Relaxed structures from a DFT study of the etch step (*N)SiF3 + CHF3(g) → *N(CHF2) + SiF4(g) (CHF3 breaking the last Si-N back bond; once the site has reacted with 2 HF) on β-Si3N4(0001) with 6.0 NH2 and 6.0 NH per nm²

They can include metastable forms, forms that only their symmetry keeps from distorting, and reference structures, such as a clean host or a free molecule. Many lattices were held, and may come from another functional. Learned potentials proposed many of the starting structures, and made any amorphous part.

A slab (1 C, 2 F, 46 H, 68 N and 44 Si atoms), relaxed in r2SCAN+rVV10 with the first 60 atoms held:
161
Lattice="13.1581 0 0 -6.5791 11.3953 0 0 0 27.5" pbc="T T F"
H 10.91 0.98 6
H 6.86 1.36 6
H 1.97 1.46 6
H 4.33 4.77 6
H 0.28 5.16 6
H 8.55 5.26 6
H -2.25 8.57 6
H 6.86 8.96 6
H 1.97 9.06 6
H 4.55 1.87 6.36
H -0.66 2.73 6.36
H 9.27 3 6.36
H -2.03 5.66 6.36
H 5.92 6.52 6.36
H 2.69 6.8 6.36
H 4.55 9.46 6.36
H -0.66 10.32 6.36
H -3.89 10.6 6.36
N 8.77 0 7.2
Si 10.49 0.21 7.2
Si 7.73 1.38 7.2
Si 1.52 2.21 7.2
N -0.2 2.39 7.2
N 4.61 2.43 7.2
N 8.75 2.78 7.2
N 2.19 3.8 7.2
Si 3.91 4.01 7.2
Si 1.15 5.18 7.2
Si 8.1 6.01 7.2
N -1.97 6.22 7.2
N 6.38 6.19 7.2
N 2.17 6.58 7.2
N 8.768 7.6 7.2
Si -2.67 7.81 7.2
Si 7.73 8.98 7.2
Si 1.52 9.8 7.2
N -0.2 9.99 7.2
N 4.61 10.02 7.2
N -4.41 10.38 7.2
N 4.39 0 8.65
N 10.98 1.02 8.65
N 1.97 1.37 8.65
N 6.78 1.41 8.65
Si 5.06 1.59 8.65
Si -1.15 2.42 8.65
Si 9.25 3.59 8.65
N -2.19 3.8 8.65
N 4.41 4.82 8.65
N 0.2 5.2 8.65
N 8.55 5.17 8.65
Si -1.52 5.39 8.65
Si 5.43 6.22 8.65
Si 2.67 7.38 8.65
N 4.39 7.6 8.65
N -2.17 8.62 8.65
N 1.97 8.97 8.65
N 6.78 9 8.65
Si 5.06 9.19 8.65
Si -1.15 10.02 8.65
Si -3.91 11.18 8.65
N 8.765 0.007 10.128
Si 10.485 0.202 10.101
Si 7.735 1.4 10.103
Si 1.506 2.211 10.089
N -0.22 2.401 10.09
N 4.633 2.425 10.09
N 8.761 2.799 10.098
Si 3.918 4.001 10.116
Si 1.157 5.189 10.126
Si 8.087 5.999 10.105
N -1.936 6.213 10.104
N 6.359 6.174 10.096
N 2.177 6.593 10.097
N 8.776 7.586 10.131
Si -2.66 7.795 10.105
Si 7.742 8.976 10.102
Si 1.507 9.813 10.097
N -0.215 9.983 10.094
N 4.62 10.019 10.092
N -4.381 10.361 10.088
N 2.194 3.802 10.181
N 2.05 1.334 11.431
Si 5.069 1.579 11.543
Si -1.175 2.389 11.55
Si 2.695 7.43 11.531
N 1.961 8.985 11.548
Si -3.88 11.165 11.542
N 10.968 1 11.557
N 6.789 1.428 11.557
Si 9.253 3.603 11.564
N 4.388 4.811 11.589
N 0.24 5.206 11.623
N 8.544 5.178 11.559
Si -1.499 5.381 11.573
Si 5.418 6.218 11.556
N 4.406 7.618 11.625
N -2.168 8.601 11.557
N 6.808 9.036 11.559
Si 5.09 9.208 11.556
Si -1.146 9.992 11.56
N -2.178 3.795 11.652
N -2.166 11.378 11.66
H 2.308 1.935 12.206
H 0.278 1.311 12.915
N -0.184 2.22 12.939
N 4.483 2.449 12.896
N 8.748 2.728 12.941
H 0.579 2.885 12.917
N -2.051 6.253 12.929
N 6.443 6.256 12.912
N 2.249 6.556 12.916
N -0.149 9.986 12.945
N 4.563 10.068 12.937
Si 10.456 0.238 13.032
Si 7.715 1.367 13.019
Si 8.13 6.035 13.011
Si -2.685 7.841 13.025
Si 7.725 8.997 13.034
Si 1.544 9.8 13.021
N -4.431 10.382 12.959
Si 3.96 4.06 13.093
Si 1.132 5.304 13.117
N -4.386 7.629 13.183
N 2.175 11.393 13.182
H 4.203 1.82 13.638
H 9.51 2.651 13.62
N 2.218 3.961 13.56
H -2.472 5.621 13.613
H 2.997 6.554 13.608
H 6.094 6.918 13.607
H 4.187 9.425 13.635
H -0.502 10.654 13.63
H -3.738 10.416 13.705
N 10.865 1.171 14.414
N 6.695 1.311 14.415
N 8.673 5.198 14.418
H -0.659 6.044 14.44
N -2.226 8.716 14.437
N 6.718 8.905 14.435
N 2.112 8.976 14.431
H 11.76 1.645 14.452
H 8.395 4.232 14.532
N 4.575 4.894 14.452
H 5.563 5.089 14.509
N 0.123 5.407 14.489
H 6.083 2.099 14.58
H 1.772 8.04 14.602
H -1.245 8.901 14.591
H 6.093 9.684 14.597
C 1.895 3.283 14.737
F 2.535 2.061 14.852
H 0.83 3.114 14.88
H 10.518 0.863 15.311
H 7.182 1.059 15.266
H 4.138 4.723 15.346
H 8.613 5.714 15.285
H -2.692 8.43 15.287
H 7.223 8.672 15.28
H 2.077 9.534 15.275
H 0.563 5.391 15.398
F 2.32 3.967 15.909

A slab (1 C, 2 F, 46 H, 68 N and 44 Si atoms), relaxed in r2SCAN+rVV10 with the first 60 atoms held:
161
Lattice="13.1581 0 0 -6.5791 11.3953 0 0 0 27.5" pbc="T T F"
H 10.91 0.98 6
H 6.86 1.36 6
H 1.97 1.46 6
H 4.33 4.77 6
H 0.28 5.16 6
H 8.55 5.26 6
H -2.25 8.57 6
H 6.86 8.96 6
H 1.97 9.06 6
H 4.55 1.87 6.36
H -0.66 2.73 6.36
H 9.27 3 6.36
H -2.03 5.66 6.36
H 5.92 6.52 6.36
H 2.69 6.8 6.36
H 4.55 9.46 6.36
H -0.66 10.32 6.36
H -3.89 10.6 6.36
N 8.77 0 7.2
Si 10.49 0.21 7.2
Si 7.73 1.38 7.2
Si 1.52 2.21 7.2
N -0.2 2.39 7.2
N 4.61 2.43 7.2
N 8.75 2.78 7.2
N 2.19 3.8 7.2
Si 3.91 4.01 7.2
Si 1.15 5.18 7.2
Si 8.1 6.01 7.2
N -1.97 6.22 7.2
N 6.38 6.19 7.2
N 2.17 6.58 7.2
N 8.768 7.6 7.2
Si -2.67 7.81 7.2
Si 7.73 8.98 7.2
Si 1.52 9.8 7.2
N -0.2 9.99 7.2
N 4.61 10.02 7.2
N -4.41 10.38 7.2
N 4.39 0 8.65
N 10.98 1.02 8.65
N 1.97 1.37 8.65
N 6.78 1.41 8.65
Si 5.06 1.59 8.65
Si -1.15 2.42 8.65
Si 9.25 3.59 8.65
N -2.19 3.8 8.65
N 4.41 4.82 8.65
N 0.2 5.2 8.65
N 8.55 5.17 8.65
Si -1.52 5.39 8.65
Si 5.43 6.22 8.65
Si 2.67 7.38 8.65
N 4.39 7.6 8.65
N -2.17 8.62 8.65
N 1.97 8.97 8.65
N 6.78 9 8.65
Si 5.06 9.19 8.65
Si -1.15 10.02 8.65
Si -3.91 11.18 8.65
N 8.769 0.005 10.127
Si 10.489 0.203 10.101
Si 7.739 1.397 10.1
Si 1.499 2.21 10.097
N -0.223 2.397 10.094
N 4.63 2.422 10.09
N 8.758 2.8 10.097
Si 3.918 4 10.115
Si 1.157 5.187 10.124
Si 8.085 6.003 10.102
N -1.935 6.216 10.102
N 6.358 6.184 10.095
N 2.18 6.59 10.097
N -4.383 7.59 10.132
Si -2.66 7.795 10.103
Si 7.74 8.981 10.102
Si 1.509 9.812 10.097
N -0.213 9.983 10.092
N 4.618 10.015 10.093
N -4.386 10.368 10.091
N 2.197 3.8 10.184
N 2.013 1.334 11.455
Si 5.073 1.564 11.529
Si 2.675 7.418 11.54
Si -3.889 11.173 11.548
N 10.978 1.005 11.552
N 6.793 1.42 11.553
Si -1.169 2.41 11.56
Si 9.25 3.609 11.559
N -2.189 3.806 11.646
N 4.406 4.805 11.588
N 0.245 5.206 11.61
N 8.532 5.181 11.558
Si -1.491 5.384 11.568
Si 5.417 6.225 11.554
N 4.391 7.613 11.639
N -2.165 8.599 11.555
N 1.957 8.983 11.551
N 6.804 9.038 11.56
Si 5.083 9.203 11.556
Si -1.147 9.99 11.554
N -2.171 11.372 11.646
H 2.268 1.955 12.218
N 4.495 2.422 12.882
N 8.75 2.732 12.937
N -2.055 6.254 12.924
N 6.442 6.28 12.912
N 2.203 6.535 12.92
N -0.151 9.997 12.941
N 4.559 10.066 12.935
Si 10.468 0.243 13.025
Si 7.719 1.371 13.015
N -0.238 2.406 12.957
Si 8.13 6.043 13.007
Si -2.683 7.841 13.021
Si 7.727 9.002 13.032
Si 1.543 9.807 13.018
N -4.41 10.373 12.968
H 0.508 1.756 13.129
Si 4.022 4.041 13.096
Si 1.138 5.215 13.113
N 8.759 0.003 13.18
N -4.385 7.634 13.185
H 9.509 2.666 13.62
N 2.313 3.968 13.619
H -2.495 5.621 13.595
H 2.916 6.603 13.639
H 6.113 6.973 13.587
H 4.175 9.428 13.632
H -0.516 10.652 13.631
H 4.411 1.805 13.681
H -0.349 3.116 13.665
H -3.677 10.346 13.676
N 6.706 1.351 14.425
H 5.699 5.056 14.397
N 0.066 5.248 14.438
N 8.667 5.2 14.413
H -0.692 5.915 14.391
N -2.223 8.723 14.432
N 6.713 8.906 14.431
N 2.098 8.973 14.431
N 10.849 1.13 14.452
H 8.39 4.234 14.523
N 4.78 4.651 14.504
H 11.793 1.453 14.604
H 6.21 2.211 14.637
H 1.706 8.059 14.614
H -1.238 8.889 14.583
H 6.082 9.684 14.58
C 2.278 3.386 14.881
H 3.126 2.732 15.098
F 1.146 2.67 15.189
H 4.242 5.104 15.227
H 10.416 0.789 15.3
H 7.199 1.04 15.253
H 8.601 5.713 15.282
H -2.68 8.415 15.281
H 7.225 8.698 15.28
H 2.089 9.54 15.269
H 0.442 5.131 15.366
F 2.31 4.354 15.932

A slab (1 C, 2 F, 46 H, 68 N and 44 Si atoms), relaxed in r2SCAN+rVV10 with the first 60 atoms held:
161
Lattice="13.1581 0 0 -6.5791 11.3953 0 0 0 27.5" pbc="T T F"
H 10.91 0.98 6
H 6.86 1.36 6
H 1.97 1.46 6
H 4.33 4.77 6
H 0.28 5.16 6
H 8.55 5.26 6
H -2.25 8.57 6
H 6.86 8.96 6
H 1.97 9.06 6
H 4.55 1.87 6.36
H -0.66 2.73 6.36
H 9.27 3 6.36
H -2.03 5.66 6.36
H 5.92 6.52 6.36
H 2.69 6.8 6.36
H 4.55 9.46 6.36
H -0.66 10.32 6.36
H -3.89 10.6 6.36
N 8.77 0 7.2
Si 10.49 0.21 7.2
Si 7.73 1.38 7.2
Si 1.52 2.21 7.2
N -0.2 2.39 7.2
N 4.61 2.43 7.2
N 8.75 2.78 7.2
N 2.19 3.8 7.2
Si 3.91 4.01 7.2
Si 1.15 5.18 7.2
Si 8.1 6.01 7.2
N -1.97 6.22 7.2
N 6.38 6.19 7.2
N 2.17 6.58 7.2
N 8.768 7.6 7.2
Si -2.67 7.81 7.2
Si 7.73 8.98 7.2
Si 1.52 9.8 7.2
N -0.2 9.99 7.2
N 4.61 10.02 7.2
N -4.41 10.38 7.2
N 4.39 0 8.65
N 10.98 1.02 8.65
N 1.97 1.37 8.65
N 6.78 1.41 8.65
Si 5.06 1.59 8.65
Si -1.15 2.42 8.65
Si 9.25 3.59 8.65
N -2.19 3.8 8.65
N 4.41 4.82 8.65
N 0.2 5.2 8.65
N 8.55 5.17 8.65
Si -1.52 5.39 8.65
Si 5.43 6.22 8.65
Si 2.67 7.38 8.65
N 4.39 7.6 8.65
N -2.17 8.62 8.65
N 1.97 8.97 8.65
N 6.78 9 8.65
Si 5.06 9.19 8.65
Si -1.15 10.02 8.65
Si -3.91 11.18 8.65
N 8.767 0.002 10.13
Si 10.486 0.199 10.098
Si 7.736 1.395 10.102
Si 1.503 2.213 10.095
N -0.222 2.401 10.094
N 4.631 2.421 10.093
N 8.761 2.796 10.097
Si 3.918 3.999 10.116
Si 1.157 5.189 10.12
Si 8.088 6.003 10.102
N -1.941 6.215 10.101
N 6.361 6.181 10.092
N 2.179 6.591 10.094
N -4.381 7.59 10.131
Si -2.659 7.797 10.104
Si 7.743 8.981 10.101
Si 1.506 9.807 10.1
N -0.216 9.987 10.095
N 4.62 10.015 10.093
N -4.382 10.367 10.092
N 2.196 3.803 10.176
N 1.999 1.334 11.453
Si 5.071 1.58 11.548
Si -1.173 2.405 11.546
Si 2.683 7.411 11.541
N 10.976 1.001 11.551
N 6.793 1.426 11.556
Si 9.25 3.606 11.558
N 4.406 4.805 11.584
N 0.235 5.214 11.6
N 8.541 5.18 11.555
Si -1.496 5.385 11.566
Si 5.421 6.219 11.551
N 4.397 7.609 11.631
N -2.164 8.602 11.557
N 1.958 8.976 11.552
N 6.807 9.029 11.558
Si 5.09 9.194 11.551
Si -1.152 9.999 11.56
Si -3.896 11.178 11.553
N -2.188 3.802 11.65
N -2.177 11.384 11.662
H 2.152 1.937 12.254
N -0.206 2.43 12.943
N 4.526 2.448 12.917
N 8.754 2.726 12.938
N -2.044 6.253 12.93
N 6.449 6.265 12.904
N 2.231 6.512 12.914
N -0.148 10.001 12.942
N 4.574 10.057 12.933
Si 10.469 0.223 13.014
Si 7.72 1.365 13.017
Si 8.132 6.037 13.006
Si -2.678 7.841 13.025
Si 7.727 8.991 13.032
Si 1.545 9.802 13.018
N -4.43 10.374 12.964
Si 3.997 4.059 13.093
Si 1.14 5.212 13.087
N 8.766 0.001 13.177
H 0.335 1.609 13.181
N -4.378 7.626 13.184
H 4.184 1.811 13.628
H 9.501 2.699 13.632
N 2.275 3.936 13.552
H -2.476 5.622 13.607
H 2.989 6.492 13.594
H 6.099 6.928 13.598
H 4.176 9.421 13.625
H -0.498 10.67 13.628
H -0.685 2.835 13.736
H -3.734 10.405 13.706
N 6.717 1.304 14.423
N 4.603 4.924 14.443
N 8.669 5.195 14.417
H -0.627 5.988 14.398
N -2.218 8.718 14.436
N 6.72 8.886 14.434
N 2.117 8.968 14.418
N 10.878 1.079 14.471
F 2.292 1.808 14.516
H 8.352 4.243 14.545
H 5.59 5.127 14.493
N 0.116 5.304 14.468
H 6.081 2.075 14.584
C 1.932 3.153 14.64
H 1.806 8.015 14.554
H -1.236 8.903 14.586
H 6.071 9.644 14.592
H 11.846 1.117 14.757
H 0.881 3.181 14.895
H 10.311 0.774 15.253
H 7.201 1.053 15.274
H 4.197 4.679 15.334
H 8.617 5.725 15.276
H -2.678 8.423 15.287
H 7.224 8.661 15.282
H 2.065 9.498 15.278
H 0.598 5.376 15.356
F 2.604 3.52 15.834

A slab (1 C, 2 F, 46 H, 68 N and 44 Si atoms), relaxed in r2SCAN+rVV10 with the first 60 atoms held:
161
Lattice="13.1581 0 0 -6.5791 11.3953 0 0 0 27.5" pbc="T T F"
H 10.91 0.98 6
H 6.86 1.36 6
H 1.97 1.46 6
H 4.33 4.77 6
H 0.28 5.16 6
H 8.55 5.26 6
H -2.25 8.57 6
H 6.86 8.96 6
H 1.97 9.06 6
H 4.55 1.87 6.36
H -0.66 2.73 6.36
H 9.27 3 6.36
H -2.03 5.66 6.36
H 5.92 6.52 6.36
H 2.69 6.8 6.36
H 4.55 9.46 6.36
H -0.66 10.32 6.36
H -3.89 10.6 6.36
N 8.77 0 7.2
Si 10.49 0.21 7.2
Si 7.73 1.38 7.2
Si 1.52 2.21 7.2
N -0.2 2.39 7.2
N 4.61 2.43 7.2
N 8.75 2.78 7.2
N 2.19 3.8 7.2
Si 3.91 4.01 7.2
Si 1.15 5.18 7.2
Si 8.1 6.01 7.2
N -1.97 6.22 7.2
N 6.38 6.19 7.2
N 2.17 6.58 7.2
N 8.768 7.6 7.2
Si -2.67 7.81 7.2
Si 7.73 8.98 7.2
Si 1.52 9.8 7.2
N -0.2 9.99 7.2
N 4.61 10.02 7.2
N -4.41 10.38 7.2
N 4.39 0 8.65
N 10.98 1.02 8.65
N 1.97 1.37 8.65
N 6.78 1.41 8.65
Si 5.06 1.59 8.65
Si -1.15 2.42 8.65
Si 9.25 3.59 8.65
N -2.19 3.8 8.65
N 4.41 4.82 8.65
N 0.2 5.2 8.65
N 8.55 5.17 8.65
Si -1.52 5.39 8.65
Si 5.43 6.22 8.65
Si 2.67 7.38 8.65
N 4.39 7.6 8.65
N -2.17 8.62 8.65
N 1.97 8.97 8.65
N 6.78 9 8.65
Si 5.06 9.19 8.65
Si -1.15 10.02 8.65
Si -3.91 11.18 8.65
N 8.769 0.005 10.127
Si 10.489 0.203 10.101
Si 7.74 1.397 10.1
Si 1.499 2.21 10.097
N -0.224 2.397 10.093
N 4.63 2.422 10.09
N 8.759 2.8 10.097
Si 3.917 4 10.115
Si 1.157 5.187 10.124
Si 8.085 6.003 10.102
N -1.935 6.216 10.102
N 6.358 6.184 10.095
N 2.18 6.59 10.097
N -4.383 7.59 10.132
Si -2.66 7.795 10.103
Si 7.741 8.981 10.102
Si 1.509 9.811 10.097
N -0.213 9.983 10.092
N 4.618 10.015 10.093
N -4.386 10.368 10.091
N 2.197 3.8 10.183
N 2.013 1.335 11.455
Si 5.074 1.565 11.529
Si 2.675 7.417 11.541
Si -3.89 11.174 11.549
N 10.978 1.005 11.551
N 6.794 1.42 11.553
Si -1.17 2.41 11.559
Si 9.25 3.609 11.558
N -2.189 3.807 11.646
N 4.405 4.805 11.588
N 0.245 5.205 11.61
N 8.533 5.181 11.557
Si -1.491 5.384 11.568
Si 5.418 6.224 11.553
N 4.391 7.612 11.64
N -2.166 8.6 11.554
N 1.957 8.982 11.551
N 6.804 9.037 11.56
Si 5.084 9.202 11.556
Si -1.148 9.991 11.554
N -2.172 11.372 11.648
H 2.264 1.957 12.218
N 4.5 2.424 12.883
N 8.75 2.733 12.938
N -2.055 6.255 12.924
N 6.443 6.279 12.911
N 2.202 6.533 12.92
N -0.15 9.997 12.941
N 4.561 10.066 12.935
Si 10.469 0.242 13.024
Si 7.72 1.37 13.015
N -0.238 2.406 12.955
Si 8.13 6.043 13.006
Si -2.684 7.841 13.02
Si 7.726 9.003 13.033
Si 1.543 9.807 13.017
N -4.415 10.377 12.969
H 0.502 1.75 13.132
Si 4.022 4.042 13.095
Si 1.138 5.211 13.112
N 8.76 0.003 13.178
N -4.385 7.634 13.183
H 9.511 2.665 13.618
N 2.312 3.964 13.617
H -2.495 5.622 13.595
H 2.918 6.597 13.638
H 6.114 6.972 13.586
H 4.178 9.429 13.633
H -0.516 10.652 13.631
H 4.424 1.81 13.685
H -0.354 3.111 13.667
H -3.686 10.357 13.682
N 6.709 1.345 14.426
H 5.693 5.062 14.401
N 0.066 5.246 14.438
N 8.669 5.201 14.412
H -0.691 5.914 14.392
N -2.223 8.723 14.432
N 6.711 8.903 14.43
N 2.097 8.974 14.43
N 10.849 1.129 14.452
H 8.394 4.235 14.523
N 4.773 4.658 14.504
H 11.794 1.448 14.607
H 6.218 2.205 14.646
H 1.706 8.058 14.612
H -1.237 8.89 14.58
H 6.083 9.681 14.586
C 2.28 3.376 14.877
H 3.132 2.727 15.09
H 7.202 1.021 15.25
F 1.153 2.647 15.177
H 4.232 5.111 15.225
H 10.414 0.786 15.298
H 8.605 5.714 15.281
H -2.675 8.411 15.282
H 7.217 8.68 15.279
H 2.086 9.539 15.269
H 0.443 5.128 15.366
F 2.302 4.337 15.932
